At the r2SCAN+rVV10 with HSE06 band edges level, hexagonal Ti₅Si₃(10-10) on top of monoclinic Lu₂WO₆(001) (remark: this method failed a lab check: a barrier's change between two metals on one substrate) shows an electron barrier of 0.753 eV and a hole barrier of 3.99 eV. According to r2SCAN+rVV10 with HSE06 band edges, C15 PrMg₂(110) on top of tetragonal AgInS₂(101) (remark: this method failed a lab check: a barrier's change between two metals on one substrate; 4f levels left out) has an electron barrier of -0.0534 eV and a hole barrier of 1.51 eV.